Computed values

Crystal, Space group, System, Functional, Result
LuAlHfO₅, "Amm2, #38", at a pressure of 4 GPa, DFT (r2SCAN), theoretical bandgap energy 4.02 eV
Cd₄Hg₂STe₅, "P3m1, #156", -2% [0001] uniaxial strain, DFT-PBE, mean ε_trans 0.603 %
TaMnFe, "Amm2, #38", -3% [100] uniaxial strain, DFT (r2SCAN), net magnetization 1.05 Bohr magnetons per atom
AsI3, R-3, -1% uniaxial strain along [1-100], rev-vdW-DF2, total energy per atom referenced to zero strain 0.406 meV per atom; uniaxial stress (tension positive) -0.326 GPa
Au3Cu3Sn2, P-6m2, -1% biaxial strain in the (0001) plane, DFT (r2SCAN), volume 16.8 Å³ per atom
Hf2Zr3In, P-6m2, -, PET-OMat-S (machine-learned potential), stiffness matrix element C44 40.46 GPa
MgBe3O4, P3m1, -, MACE-MPA-0 (machine-learned potential), arithmetic mean of the Voigt and Reuss shear moduli 77.74 GPa; E_VRH 201.1 GPa; stiffness matrix element C11 283.4 GPa; stiffness matrix element C12 95.16 GPa; stiffness matrix element C13 87.17 GPa; stiffness matrix element C33 363.1 GPa
BaMgAsCl, "P4/nmm, #129", -, DFT (LDA), DOS within ~0.2 eV of E_F 0.184 states/eV per atom